La$_2$BiCuSe$_5$ (space group Cmc2$_1$, #36) by r2SCAN+rVV10 => nearest neighbours (Cu–Se) 2.40 Å, nearest neighbours (Bi–Se) 2.79 Å, nearest neighbours (La–Se) 3.01 Å
Pd$_2$AgSb (space group Fm$\bar{3}$m, #225) by r²SCAN => nearest neighbours (Pd–Ag) 2.81 Å, nearest neighbours (Pd–Sb) 2.81 Å
C$_{13}$H$_9$Cl$_2$N$_5$ (space group P$\bar{1}$, #2) by r2SCAN+rVV10 => nearest neighbours (H–N) 1.01 Å, nearest neighbours (C–H) 1.08 Å, nearest neighbours (N–N) 1.28 Å, nearest neighbours (C–N) 1.33 Å, nearest neighbours (C–C) 1.39 Å, nearest neighbours (C–Cl) 1.73 Å
BaCa3Mg8 (space group R3m) by r²SCAN => nearest neighbours (Mg–Mg) 3.11 Å, nearest neighbours (Ca–Mg) 3.61 Å, nearest neighbours (Ba–Mg) 3.71 Å
SrCu5Zn7 (space group Imm2) by r²SCAN => nearest neighbours (Cu–Cu) 2.44 Å, nearest neighbours (Cu–Zn) 2.51 Å, nearest neighbours (Zn–Zn) 2.60 Å, nearest neighbours (Sr–Zn) 3.06 Å
Ca2Cu5Zn12 (space group R-3m) by r²SCAN => nearest neighbours (Cu–Zn) 2.50 Å, nearest neighbours (Cu–Cu) 2.54 Å, nearest neighbours (Ca–Cu) 3.06 Å
ZrTiAu6 (space group C2/m) by r²SCAN => nearest neighbours (Ti–Au) 2.83 Å, nearest neighbours (Au–Au) 2.84 Å, nearest neighbours (Zr–Au) 2.90 Å
syngenite (K$_2$Ca(SO$_4$)$_2$·H$_2$O) by r²SCAN => nearest neighbours (H–O) 0.98 Å, nearest neighbours (S–O) 1.47 Å, nearest neighbours (Ca–O) 2.39 Å, nearest neighbours (K–O) 2.68 Å
La$_3$MnAl$_3$Ge$_2$ (space group P$\bar{6}$2m, #189) by r²SCAN => nearest neighbours (Mn–Al) 2.77 Å, nearest neighbours (Al–Ge) 2.90 Å, nearest neighbours (La–Mn) 2.99 Å
Ba$_2$NpRuO$_6$ (space group Fm$\bar{3}$m, #225) by r2SCAN+U => nearest neighbours (Ru–O) 2.00 Å, nearest neighbours (Np–O) 2.20 Å, nearest neighbours (Ba–O) 2.97 Å
YSe2S (space group Cmcm) by r2SCAN+rVV10 => nearest neighbours (Se–Se) 2.71 Å, nearest neighbours (Y–S) 2.80 Å
Nb$_3$V$_8$Al (space group P3m1, #156) by r²SCAN => nearest neighbours (V–V) 2.46 Å, nearest neighbours (Nb–V) 2.92 Å, nearest neighbours (V–Al) 2.93 Å
NbNiZn$_2$ (space group I4/mmm, #139) by r²SCAN => nearest neighbours (Ni–Zn) 2.56 Å, nearest neighbours (Nb–Ni) 2.60 Å, nearest neighbours (Nb–Zn) 2.76 Å
BaPd2GaSn (space group P4/nmm) by r²SCAN => nearest neighbours (Pd–Ga) 2.60 Å, nearest neighbours (Pd–Sn) 2.69 Å, nearest neighbours (Ba–Ga) 3.48 Å
Sr2Ag4Ga3Ge (space group P-4m2) by r²SCAN => nearest neighbours (Ag–Ga) 2.59 Å, nearest neighbours (Ag–Ge) 2.67 Å, nearest neighbours (Sr–Ag) 3.43 Å
CsCeIn$_2$I$_6$ (space group R3, #146) by r2SCAN+U => nearest neighbours (Ce–I) 3.15 Å, nearest neighbours (In–I) 3.39 Å, nearest neighbours (Cs–I) 3.81 Å
Tl$_2$NpBr$_8$ (space group C2/m, #12) by r2SCAN+rVV10 => nearest neighbours (Np–Br) 2.74 Å, nearest neighbours (Tl–Br) 2.92 Å
Y$_3$Pd$_2$Au (space group P4/mmm, #123) by r²SCAN => nearest neighbours (Y–Pd) 3.04 Å, nearest neighbours (Y–Au) 3.09 Å
Sc2Hf2BiSb (space group I4mm) by r²SCAN => nearest neighbours (Hf–Hf) 2.96 Å, nearest neighbours (Sc–Sb) 2.96 Å, nearest neighbours (Sc–Bi) 3.00 Å
Rb$_2$K$_2$RuO$_4$ (space group C2/m, #12) by r²SCAN => nearest neighbours (Ru–O) 1.89 Å, nearest neighbours (K–O) 2.72 Å, nearest neighbours (Rb–O) 2.78 Å
LaAgIn3 (space group C2/m) by r²SCAN => nearest neighbours (Ag–Ag) 2.81 Å, nearest neighbours (Ag–In) 2.83 Å, nearest neighbours (La–Ag) 3.29 Å
zirconium gold telluride (Zr₆AuTe₂) (space group P6̄2m) by r²SCAN => nearest neighbours (Zr–Au) 2.74 Å, nearest neighbours (Zr–Te) 2.95 Å
MnCo$_3$Pt$_{12}$ (space group P4/mmm, #123) by r²SCAN => nearest neighbours (Co–Pt) 2.73 Å, nearest neighbours (Mn–Pt) 2.74 Å, nearest neighbours (Pt–Pt) 2.74 Å
BaPd$_4$Ag$_2$ (space group I4/mmm, #139) by r²SCAN => nearest neighbours (Ag–Ag) 2.72 Å, nearest neighbours (Pd–Pd) 2.75 Å, nearest neighbours (Ba–Pd) 2.99 Å